Calculated properties

[r2SCAN shifted to the HSE06 gap] BaZnOS in Cmcm: refractive index at 589 nm (along a) = 2.30, refractive index at 589 nm (along b) = 2.20, refractive index at 589 nm (along c) = 2.12
[r2SCAN+rVV10 shifted to the HSE06 gap] MgAu2HF11 in P21/c: refractive index at 589 nm (along b) = 1.66, refractive index at 589 nm (at 7° from a) = 1.70, refractive index at 589 nm (nearly perpendicular to the ab plane) = 1.70
[r2SCAN+rVV10 shifted to the HSE06 gap] SnPuRbSe3 in P21/m, No. 11: refractive index at 589 nm (at 5° from c) = 2.45, refractive index at 589 nm (nearly perpendicular to the bc plane) = 2.64, refractive index at 589 nm (along b) = 3.19
[r2SCAN+rVV10 shifted to the HSE06 gap] Tl2S3 in Cmc21: refractive index at 589 nm (along a) = 3.51, refractive index at 589 nm (along b) = 3.19, refractive index at 589 nm (along c) = 3.20
[r2SCAN shifted to the HSE06 gap] AgSrSeF in P4/nmm, No. 129: refractive index at 589 nm (across c) = 2.61, refractive index at 589 nm (along c) = 2.43
[r2SCAN+U+rVV10 shifted to the HSE06 gap] VTaI6 in P-31m, No. 162: refractive index at 589 nm (across c) = 2.61, refractive index at 589 nm (along c) = 3.03
[r2SCAN shifted to the HSE06 gap] NaBiS2O8 in P21/m, No. 11: refractive index at 589 nm (along b) = 1.74, refractive index at 589 nm (at 42° from a) = 1.77, refractive index at 589 nm (at 48° from c) = 1.80
[r2SCAN+rVV10 shifted to the HSE06 gap] C13H8BrClFNO in P-1, No. 2: refractive index at 589 nm (at 37° from a) = 1.57, refractive index at 589 nm (at 33° from b) = 2.04, refractive index at 589 nm (at 47° from c) = 2.52
[r2SCAN+rVV10 shifted to the HSE06 gap] HgP2 in P-3m1, No. 164: refractive index at 589 nm (across c) = 3.52, refractive index at 589 nm (along c) = 3.18
[r2SCAN shifted to the HSE06 gap] Rb2CuC2O6 in C2/m, No. 12: refractive index at 589 nm (at 3° from c) = 1.53, refractive index at 589 nm (nearly perpendicular to the bc plane) = 1.60, refractive index at 589 nm (along b) = 1.91
[r2SCAN+U shifted to the HSE06 gap] beta-uranium(V,VI) oxide: refractive index at 589 nm (along a) = 2.21, refractive index at 589 nm (along b) = 2.33, refractive index at 589 nm (along c) = 2.23
[r2SCAN shifted to the HSE06 gap] CeCa2H8 in Immm, No. 71: refractive index at 589 nm (along a) = 3.08, refractive index at 589 nm (along b) = 2.86, refractive index at 589 nm (along c) = 2.61
[r2SCAN+rVV10 shifted to the HSE06 gap] In2TaBr6 in P-1: refractive index at 589 nm (at 7° from a) = 2.21, refractive index at 589 nm (at 13° from c) = 2.43, refractive index at 589 nm (at 40° from b) = 2.45
[r2SCAN shifted to the HSE06 gap] PuAlSrO6 in P-31c, No. 163: refractive index at 589 nm (across c) = 2.30, refractive index at 589 nm (along c) = 2.07
[r2SCAN+U shifted to the HSE06 gap] ZnTiSnP3O12 in R3c, No. 161: refractive index at 589 nm (across c) = 1.71, refractive index at 589 nm (along c) = 1.74
[r2SCAN shifted to the HSE06 gap] Ca3CoC3N3 in P63/m, No. 176: refractive index at 589 nm (across c) = 3.61, refractive index at 589 nm (along c) = 2.49
[r2SCAN shifted to the HSE06 gap + SOC] Be2CsSbCl8 in R-3, No. 148: refractive index at 589 nm (across c) = 1.98, refractive index at 589 nm (along c) = 2.00
[r2SCAN+rVV10 shifted to the HSE06 gap] Ba6P2NF3 in C2/m: refractive index at 589 nm (at 36° from a) = 2.73, refractive index at 589 nm (along b) = 2.77, refractive index at 589 nm (at 54° from c) = 2.88
[r2SCAN+U+rVV10 shifted to the HSE06 gap] KCoScBr6 in C2: refractive index at 589 nm (along c) = 1.88, refractive index at 589 nm (along b) = 1.92, refractive index at 589 nm (along a) = 1.92
[r2SCAN+U shifted to the HSE06 gap] ZnTi2P3O12 in R-3c, No. 167: refractive index at 589 nm (across c) = 1.87, refractive index at 589 nm (along c) = 1.53
[r2SCAN+rVV10 shifted to the HSE06 gap] CaMgCdCl6 in P-31c: refractive index at 589 nm (across c) = 1.78, refractive index at 589 nm (along c) = 1.77
[r2SCAN shifted to the HSE06 gap] Ir2Se3 in R-3c: refractive index at 589 nm (across c) = 5.42, refractive index at 589 nm (along c) = 5.24
[r2SCAN+rVV10 shifted to the HSE06 gap] ULaPb2S6 in R3, No. 146: refractive index at 589 nm (across c) = 3.02, refractive index at 589 nm (along c) = 2.89
[r2SCAN+rVV10 shifted to the HSE06 gap] AsPS3 in Ima2, No. 46: refractive index at 589 nm (along a) = 2.04, refractive index at 589 nm (along b) = 2.36, refractive index at 589 nm (along c) = 2.68